[r2SCAN+U] monoclinic Sc2CrF8 (2 2 1) (No. 12), terminated by F (out of CrF2), with 2 F, Sc (out of ScF) and ScF beneath, from the bulk band edges: ionization energy = 5.4 eV
[DFT-HSE06] rhombohedral AuCrS2 (10-11) (No. 166), terminated by a half-occupied layer of Cr, with S beneath, from the bulk band edges: ionization energy = 4.7 eV